First-principles data

Compound & Symmetry & Functional & Remark & Result \\
\hline
Ga$_{3}$OsDy$_{2}$ & P6$_{3}$/mmc, No. 194 & PBEsol+DMFT at 600 K with a fixed double counting & 4f levels left out & magnetic-ion contribution to the states at the poorer edge of the DMFT gap (0 if there is no gap or a wide band sets it) 0.00 % \\
Ge$_{2}$MoO$_{6}$ & C2/c, No. 15 & DFT (HSE06) & - & HSE06 generalized Kohn–Sham gap underlying the G₀W₀ calculation 1.77 eV \\